Simulation summary

compound  symmetry  functional  result  expt.
ScI3  P63/mmc  r²SCAN+rVV10  theoretical density 3.95 g cm⁻³; energy relative to competing phases 143 meV atom⁻¹; crystal binding energy relative to isolated atoms 3.44 eV per atom  ScI3 (R-3): density 4.7 g/cm³, cohesive energy 3.23 eV per atom (heats of formation)
Be2B  P4/nmm  DFT-r2SCAN  theoretical density 2.12 g cm⁻³; crystal binding energy relative to isolated atoms 4.37 eV per atom; density of states at the Fermi level 0.169 per eV per atom  Be2B (cubic, Fm-3m): density 1.89 g/cm³
Na2MgF4  Pbam  DFT-r2SCAN  theoretical density 2.97 g cm⁻³; energy relative to competing phases 12 meV atom⁻¹; crystal binding energy relative to isolated atoms 4.39 eV per atom  -
Li2SiN2  I-42d  r²SCAN+rVV10  theoretical density 2.54 g cm⁻³; crystal binding energy relative to isolated atoms 4.69 eV per atom  -
NaCaIBr2  P-1  r²SCAN+rVV10  theoretical density 3.52 g cm⁻³; energy relative to competing phases 17 meV atom⁻¹; crystal binding energy relative to isolated atoms 3.50 eV per atom  -
NdCdOBr3  P-3m1  r²SCAN+rVV10  theoretical density 5.47 g cm⁻³; energy relative to competing phases 37 meV atom⁻¹  -
CaSnO3  Cmcm  DFT-r2SCAN  theoretical density 5.64 g cm⁻³; energy relative to competing phases 33 meV atom⁻¹; crystal binding energy relative to isolated atoms 5.24 eV per atom  CaSnO3 (perovskite type, Pnma): density 5.572 g/cm³ (X-ray cell volume)
ZrCu2P2  P-3m1  DFT-r2SCAN  theoretical density 6.03 g cm⁻³; energy relative to competing phases -78 meV atom⁻¹; density of states at the Fermi level 0.11 per eV per atom  -
HfAu2  I4/mmm  DFT-r2SCAN  theoretical density 17.35 g cm⁻³; energy relative to competing phases -45 meV atom⁻¹; crystal binding energy relative to isolated atoms 5.01 eV per atom; density of states at the Fermi level 0.36 per eV per atom  -
chalcopyrite CuBS2  -  vdW-DF-cx  theoretical density 4.11 g cm⁻³; energy relative to competing phases -31 meV atom⁻¹  -
S3BrCl  Pc  r²SCAN+rVV10  theoretical density 2.60 g cm⁻³; energy relative to competing phases 82 meV atom⁻¹; crystal binding energy relative to isolated atoms 2.45 eV per atom  -
LiCa2CuP2  Pnma  DFT-r2SCAN  theoretical density 3.13 g cm⁻³; energy relative to competing phases 34 meV atom⁻¹; crystal binding energy relative to isolated atoms 3.80 eV per atom  -
KInSe2  I-42d  r²SCAN+rVV10  theoretical density 4.11 g cm⁻³; crystal binding energy relative to isolated atoms 3.30 eV per atom  -
GaAl3  Pm-3m  DFT-r2SCAN  theoretical density 3.89 g cm⁻³; energy relative to competing phases 56 meV atom⁻¹; crystal binding energy relative to isolated atoms 3.35 eV per atom; density of states at the Fermi level 0.35 per eV per atom  -
K13Na12Cl25  C2/m  r²SCAN+rVV10  theoretical density 2.10 g cm⁻³; crystal binding energy relative to isolated atoms 3.35 eV per atom  -
Na2HgSnS4  I-4  r²SCAN+rVV10  theoretical density 3.92 g cm⁻³; energy relative to competing phases 63 meV atom⁻¹; crystal binding energy relative to isolated atoms 3.13 eV per atom  -
Ca2Pb7F18  P42/mnm  DFT-PBEsol  theoretical density 7.10 g cm⁻³  -
CsHg2I5  I4/mcm  r²SCAN+rVV10  theoretical density 5.35 g cm⁻³; energy relative to competing phases 63 meV atom⁻¹; crystal binding energy relative to isolated atoms 1.84 eV per atom  -
CuSe  P63mc  DFT-r2SCAN  theoretical density 5.89 g cm⁻³; crystal binding energy relative to isolated atoms 3.38 eV per atom; density of states at the Fermi level 0.73 per eV per atom  CuSe (P63/mmc): cohesive energy 603 kJ/mol (heats of formation); CuSe (klockmannite (α), P63/mmc): density 5.99 g/cm³
ThWB4  Cmmm  DFT-r2SCAN  theoretical density 11.18 g cm⁻³; energy relative to competing phases -13 meV atom⁻¹; crystal binding energy relative to isolated atoms 7.00 eV per atom; density of states at the Fermi level 0.33 per eV per atom  density 11.25 g/cm³ (X-ray density, X-ray diffraction)
LiAuAs2I8  P1  DFT-r2SCAN  theoretical density 4.80 g cm⁻³; energy relative to competing phases 26 meV atom⁻¹; crystal binding energy relative to isolated atoms 2.09 eV per atom  -
Ca2Hg  Pnma  DFT-r2SCAN  theoretical density 4.98 g cm⁻³; energy relative to competing phases -14 meV atom⁻¹; crystal binding energy relative to isolated atoms 1.99 eV per atom; density of states at the Fermi level 0.80 per eV per atom  -
In2SnI4  Cmmm  r²SCAN+rVV10  theoretical density 4.56 g cm⁻³; energy relative to competing phases 63 meV atom⁻¹; crystal binding energy relative to isolated atoms 2.54 eV per atom  -
Zr2NbO2N3  Cmcm  DFT-r2SCAN  theoretical density 5.28 g cm⁻³; energy relative to competing phases 10 meV atom⁻¹; crystal binding energy relative to isolated atoms 7.02 eV per atom  -